Crystal	Space group	Method	Mean atomic volume [A^3/atom]
YCoRuGe2	I-4m2	PBEsol	16